Task: estimate the transition-state theory on optB88-vdW//r2SCAN+rVV10 result for the reaction HfCl4 → HfCl3* + Cl* at a full inhibitor layer of (dimethylamino)trimethylsilane (bound by SiMe3(NMe2) + H* → SiC3H9* + C2H7N; 2.5 per nm²), less one molecule per cell, on non-crystalline HfO2 with 6.7 surface OH groups per square nanometer (1.19 nm² periodic slab, gas held at 10 Pa) (remark: not checked against measurements; an unconfirmed saddle; in the adsorbed product the ligand only bridges to the surface; one patch of a glass that a learned potential made; with estimated vibrations).
Answer: log10 of the reverse rate constant in s⁻¹ at 250 °C 6.1

Task: estimate the r2SCAN+rVV10 result for aluminum-doped Hf0.5Zr0.5O2 in the polar Pca2_1 phase, Al on 6.25% of cation sites with compensating V_O on 1.56% of O sites (ε_biax = +2%, (111) film, one Hf15Zr15Al2O63 SQS, monodomain, axes: 1 long, 3 along P (P = 0 in fluorite)) (remark: not checked against measurements).
Answer: d33,eff of a clamped film along the film normal 3.00 pm/V